Calculated properties

According to r2SCAN, the (10-11) surface of TiB2 (space group P6/mmm) (AlB2-type structure, 16.3 Å slab, relaxed in the 1×1 cell, cut between atomic planes 1.36 Å apart, with B outermost on both sides, for the B atom 1.91 Å below the outermost atom) has a vertical shift from the bulk lattice site (positive towards the vacuum) of 0.04 Å, a lateral atomic relaxation from the bulk-truncated position of 0.00 Å, a QTAIM atomic charge of -0.79 e and a minimum B-B distance of 1.753 Å. According to r²SCAN+rVV10, the (0001) surface of Bi2Se3 (space group R-3m) (tetradymite structure, 19.6 Å slab, relaxed in the 1×1 cell, cut between atomic planes 2.80 Å apart, with Se outermost on both sides, for the Bi atom 1.55 Å below the outermost atom) has a vertical shift from the bulk lattice site (positive towards the vacuum) of 0.01 Å, a lateral atomic relaxation from the bulk-truncated position of 0.00 Å, a QTAIM atomic charge of 1.11 e and a d_min(Bi-Se) of 2.851 Å.